First-principles data

crystal	case	method	remark	log10 of the equilibrium fractional coverage by the intact molecule, ignoring reactions (250 °C)
amorphous HfO2 with 6.7 OH per 100 Å² of surface	(cyclopentadienyl)tris(dimethylamido)hafnium adsorbed on a full inhibitor layer of 1-octanethiol (bound by OctSH + OH* → C8H17S* + H2O; 4.2 per nm²), less one molecule per cell,, in-plane cell area 1.19 nm², pressure of the gas 10 Pa	transition-state theory on rev-vdW-DF2//r²SCAN+rVV10	not checked against measurements; one patch of a glass that a learned potential made; with estimated vibrations	-8.7